{"formula": "FeMnTiHf", "sg": "F-43m, No. 216", "xc": "DFT (r2SCAN)", "DOS at EF with SOC [per eV per atom]": 0.97, "cohesive energy including spin-orbit coupling [eV per atom]": 4.72}
{"formula": "Rh4TaSc3", "sg": "P4/mmm, No. 123", "xc": "DFT (r2SCAN)", "volume [Å3/atom]": 16.4}
{"formula": "ThCo5", "sg": "P6/mmm", "xc": "DFT (r2SCAN)", "ρ [g/cm^3]": 10.3}
{"formula": "Cu2Ca3Ge4", "sg": "C2/m, No. 12", "xc": "DFT (r2SCAN)", "interband imaginary permittivity ε″ at 0.5 eV": 23, "interband imaginary permittivity ε″ at 0.75 eV": 23, "interband imaginary permittivity ε″ at 1 eV": 18, "interband imaginary permittivity ε″ at 1.25 eV": 14, "interband imaginary permittivity ε″ at 1.5 eV": 14, "interband imaginary permittivity ε″ at 2 eV": 12}
{"formula": "LaCuAl", "sg": "P21/c", "xc": "DFT (r2SCAN)", "average QTAIM atomic volume of La [Å^3]": 24.0, "average QTAIM atomic volume of Cu [Å^3]": 23.8, "average QTAIM atomic volume of Al [Å^3]": 18.2}
{"formula": "La2RuOsP2O2", "sg": "P-4m2", "xc": "DFT (r2SCAN)", "interband imaginary permittivity ε″ at 0.5 eV": 0.39, "interband imaginary permittivity ε″ at 0.75 eV": 2.5, "interband imaginary permittivity ε″ at 1 eV": 3.5, "interband imaginary permittivity ε″ at 1.25 eV": 3.3, "interband imaginary permittivity ε″ at 1.5 eV": 4.6, "interband imaginary permittivity ε″ at 2 eV": 18}
{"formula": "Ti3IrPtIn3", "sg": "P-6", "xc": "DFT (r2SCAN)", "logarithmic volume derivative of the magnetic moment": 2.59, "bulk modulus −V(∂P/∂V) [GPa]": 140}
{"formula": "Th3AmO8", "sg": "R-3m", "xc": "DFT (r2SCAN)", "separation of the two highest valence bands in the VBM spin channel [eV]": 0.14}
{"formula": "RbAg2Br6", "sg": "C2/m", "xc": "r2SCAN+rVV10", "average net Bader charge per Rb atom [e]": 0.84, "average net Bader charge per Ag atom [e]": 0.56, "average net Bader charge per Br atom [e]": -0.33}
{"formula": "As2O5", "sg": "P41212", "xc": "r2SCAN shifted to the HSE06 gap", "refractive index extrapolated to infinite wavelength": 1.81, "ε_inf": 3.26, "refractive index n (λ = 589 nm)": 1.83, "long-wavelength birefringence": 0.013, "Δn at 589 nm": 0.011, "Abbe no.": 42}
{"formula": "Ac5Np2S12", "sg": "C2/m", "xc": "r2SCAN+rVV10", "computed smallest direct gap [eV]": 0.28, "computed band gap in the presence of spin-orbit coupling [eV]": 0.21}
{"formula": "AuTlCl2", "sg": "R-3m, No. 166", "xc": "r2SCAN+rVV10", "energy above the hull (EAH) [meV/atom]": 168, "cohesive energy Ec [eV per atom]": 2.84, "ρ [g/cm^3]": 6.22, "DFT+SOC formation energy [eV per atom]": -0.583}
{"formula": "PdAl7", "sg": "Cmcm", "xc": "DFT (r2SCAN)", "reflectance at 450 nm [%]": 85, "reflectance at 550 nm [%]": 85, "reflectance at 633 nm [%]": 86, "reflectance at 650 nm [%]": 87}
{"formula": "ScY3Sr3Te8", "sg": "R-3m, No. 166", "xc": "r2SCAN+rVV10", "G [GPa]": 26.4, "E-modulus [GPa]": 66.1, "Poisson's ratio (μ)": 0.25, "ρ [g/cm^3]": 5.24, "bulk modulus −V(∂P/∂V) [GPa]": 44.3, "Ranganathan–Ostoja-Starzewski anisotropy index": 1.4}
{"formula": "Ta4BC2", "sg": "Cmcm", "xc": "DFT (r2SCAN)", "heat of formation [eV per atom]": -0.69}
{"formula": "Y3Au2Al7", "sg": "Cmmm", "xc": "DFT (r2SCAN)", "C44 [GPa]": 57.5, "C55 [GPa]": 56.1, "C66 [GPa]": 56.7}
{"formula": "Re3Sm2Si5", "sg": "P4/mnc, No. 128", "xc": "DFT (r2SCAN)", "Sm 5d partial density of states at the Fermi level per eV per Sm atom": 0.36, "Re 5d partial density of states at the Fermi level per eV per Re atom": 0.64, "Si 3p partial density of states at the Fermi level per eV per Si atom": 0.12}
{"formula": "Sr2CaPd8Pt", "sg": "R-3m", "xc": "DFT (r2SCAN)", "average QTAIM atomic volume of Sr [Å^3]": 17.1, "average QTAIM atomic volume of Ca [Å^3]": 14.2, "average QTAIM atomic volume of Pd [Å^3]": 19.6, "average QTAIM atomic volume of Pt [Å^3]": 22.8}
{"formula": "CoBe2Cl6", "sg": "C2/c, No. 15", "xc": "r2SCAN+U", "Vzz(Be) [×10²¹ V/m²]": 0.072, "asymmetry parameter of the electric field gradient at Be": 0.83, "absolute value of the nuclear quadrupole coupling constant of beryllium [MHz]": 0.092, "highest nuclear quadrupole resonance frequency of beryllium [MHz]": 0.051, "Vzz(Co) [×10²¹ V/m²]": 1.01, "asymmetry parameter of the electric field gradient at Co": 0.52}
{"formula": "Al7PtSr2", "sg": "P-4m2, No. 115", "xc": "DFT (r2SCAN)", "Pt 5d electron count per atom (filled states)": 9.1, "occupied Pt 5d band centre relative to EF [eV]": -3.46, "Al 3p electron count per atom (filled states)": 2.4, "occupied Al 3p band centre relative to EF [eV]": -2.95}
{"formula": "ordered In0.5Ga0.5S", "sg": "C2/c, No. 15", "xc": "r2SCAN+rVV10", "volume [Å3/atom]": 23.7}
{"formula": "AlLa2Si3", "sg": "Imm2, No. 44", "xc": "DFT (r2SCAN)", "average QTAIM atomic volume of La [Å^3]": 22.9, "average QTAIM atomic volume of Al [Å^3]": 13.8, "average QTAIM atomic volume of Si [Å^3]": 24.9}
{"formula": "Ni3CoMn4Ge4", "sg": "Pm, No. 6", "xc": "DFT (r2SCAN)", "first-neighbor distance r(Co–Ge) [Å]": 2.33, "first-neighbor distance r(Ni–Ge) [Å]": 2.33, "first-neighbor distance r(Mn–Ge) [Å]": 2.56}
{"formula": "Pd2ZrSr", "sg": "P4/mmm, No. 123", "xc": "DFT (r2SCAN)", "Zr 4d electron count per atom (filled states)": 2.9, "occupied Zr 4d band centre relative to EF [eV]": -2.57, "Pd 4d electron count per atom (filled states)": 9.3, "occupied Pd 4d band centre relative to EF [eV]": -3.37}